SrAu3Ni2 [P6/mmm] by HSE (remark: doubtful: the cells may be in different spin or electronic states, so their differences needn't come from the stated change) -> density of states within about 0.2 eV of the Fermi level 0.480 states/eV per atom
HfRh5 [Cmmm] by vdW-DF-cx -> density of states within about 0.2 eV of the Fermi level 1.144 states/eV per atom
TaW5Mo [Fmm2], -4.5% biaxial strain in the (001) plane by HSE -> density of states within about 0.2 eV of the Fermi level 0.308 states/eV per atom, energy relative to the unstrained cell 118.4 meV/atom, mean in-plane stress, positive in tension -29.56 GPa
Ta3BC3 [Imm2] by r²SCAN -> density of states within about 0.2 eV of the Fermi level 0.294 states/eV per atom
Hg2WMoN4 [P-6m2] by r²SCAN -> density of states within about 0.2 eV of the Fermi level 0.404 states/eV per atom
Ag7Ga2 [P-3m1], uniaxial [0001] strain of +2% by PBEsol+D3(BJ) -> density of states within about 0.2 eV of the Fermi level 0.257 states/eV per atom, uniaxial stress, positive in tension 2.025 GPa
Ti7Bi [I4/mmm], +3% equibiaxial strain in (110) by GGA-PBEsol (remark: doubtful: the average over energy may be far from the value at the Fermi level itself, and can even change the other way) -> density of states within about 0.2 eV of the Fermi level 1.350 states/eV per atom
La2Ni2Au [Cmmm], -0.8% equibiaxial strain in (001) by GAM -> density of states within about 0.2 eV of the Fermi level 0.886 states/eV per atom, energy relative to the unstrained cell 1.364 meV/atom, mean in-plane stress, positive in tension -0.669 GPa